Computed values

Task: estimate the r2SCAN result for HfTa3CN3 (space group Pm-3m).
Answer: Poisson's ratio (Hill average) 0.287, longitudinal speed of sound in a polycrystal 6.149 km/s, transverse speed of sound in a polycrystal 3.362 km/s and elastic Debye temperature 502.3 K

Q: What does r²SCAN+SOC give for tetragonal AgInY6Zn4 (space group I4/mmm)?
A: The density of states within about 0.4 eV of the Fermi level is 0.728 states/eV per atom.

Task: estimate the vdW-DF-cx result for cubic NiRhScZn (space group F-43m).
Answer: theoretical band gap 0.00 eV

Task: estimate the r2SCAN result for trigonal GaNPSb (space group P3m1).
Answer: density of states within about 0.2 eV of the Fermi level 0.303 states/eV per atom